Computed values

compound, symmetry, method, crystallographic density D_x [g/cm³], average nearest-neighbor distance [Å], a [Å], unit-cell parameter b [Å], unit-cell parameter c [Å], mean bond length at the Nb site for 14-fold coordination [Å]
Nb2V4MoMn, Cmmm, DFT (r2SCAN), 7.813, 2.600, 6.053, 12.52, 3.033, 2.869